Calculated properties

compound, space group, system, functional, result
MoReS2Se2, P-6m2, -, LDA, total density of states (TDOS) at EF 0.733 states/eV per atom; largest on-site spin moment 0.000 μB
copper zinc tin oxide (Cu2ZnSnO4), P4mm, external pressure of 4 GPa, r2SCAN+D3(BJ), computed energy band gap 0.00 eV